DFT results

amorphous InGaZnO4 with a low mass density of 4.75 g cm⁻³, Zn atom (bonded to 3 O; 3.82 Å from the defect) at an O vacancy (charge +2; the missing O was bonded to 3 In and 1 Ga; nearest metals In at 2.0 Å, Ga at 2.2 Å, In at 2.4 Å, In at 2.8 Å and Zn at 3.5 Å) / r²SCAN (remark: not checked against measurements; a learned potential made the glass; without the cell's charged background, about 0.2 eV higher per unit of positive charge; with the core hole its sign may differ) / Zn 1s XPS binding energy shift (initial-state approximation) referenced to the mean of all Zn sites in the defect-free film 0.45 eV / initial-state ΔBE(Zn 1s) vs. the same atom without the defect -0.36 eV